Simulation summary

According to PBEsol, AgInSe2 (P4/nmm) (ε_biax = +3% in the (001) plane) (remark: doubtful) has an energy relative to the unstrained cell of 9.372 meV/atom.
According to SevenNet-l3i5 (machine-learned potential), MnCoPdNi (Pmm2) (ε_biax = -1% in the (010) plane) (remark: doubtful: it relaxed to a cell whose proportions differ from the given one's by over 8%) has an energy relative to the unstrained cell of 0.874 meV/atom and a mean in-plane stress, positive in tension of -1.212 GPa.
According to Stillinger-Weber (force field), ordered ZnS0.5Se0.5 (P3m1) (ε_biax = -0.8% in the (0001) plane) has an energy relative to the unstrained cell of 1.147 meV/atom and a mean in-plane stress, positive in tension of -1.097 GPa.
According to PBE, Li4AgF5 (C2/m) (ε_biax = +1.5% in the (001) plane) has an energy relative to the unstrained cell of 1.395 meV/atom and a mean in-plane stress, positive in tension of 1.357 GPa.
At the PBE level, Co3NiSi8 (Cmmm) (+2% (010) biaxial strain, out-of-plane dimension fixed) (remark: doubtful) shows an energy relative to the unstrained cell of 11.36 meV/atom.
At the MACE-MPA-0 (machine-learned potential) level, rocksalt MnS (ε_biax = -1.2% in the (001) plane) (remark: not the ground state) shows an energy relative to the unstrained cell of 1.975 meV/atom and a mean in-plane stress, positive in tension of -1.640 GPa.
At the PET-MAD-S 1.6 (machine-learned potential) level, ordered Mg0.5Zn0.5O (Pmn21) (-2.4% axial strain in the [001] direction) shows an energy relative to the unstrained cell of 2.177 meV/atom and a uniaxial stress, positive in tension of -2.292 GPa.
According to PET-MAD-S 1.6 (machine-learned potential), BaSrHfZrO6 (R-3m) (-1% uniaxial strain along [1-100]) has an energy relative to the unstrained cell of 1.111 meV/atom and a uniaxial stress, positive in tension of -2.440 GPa.
At the GFN1-xTB (tight binding) level, TiO2-B (under uniaxial strain of +1.5% in the [010] direction, other dimensions fixed) shows an energy relative to the unstrained cell of 1.683 meV/atom and a uniaxial stress, positive in tension of 3.331 GPa.
According to PBEsol, KLaTe2 (R-3m) (-3% uniaxial strain along [1-100]) has an energy relative to the unstrained cell of 4.228 meV/atom and a uniaxial stress, positive in tension of -1.116 GPa.
According to PBE, rhombohedral AgBiSe2 (R-3m) (+3% uniaxial strain along [0001]) has an energy relative to the unstrained cell of 2.829 meV/atom and a uniaxial stress, positive in tension of 1.223 GPa.
At the PET-OMat-S (machine-learned potential) level, Ba2CoWO6 (Fm-3m) (+0.75% biaxial strain in the (001) plane) shows an energy relative to the unstrained cell of 0.489 meV/atom and a mean in-plane stress, positive in tension of 0.868 GPa.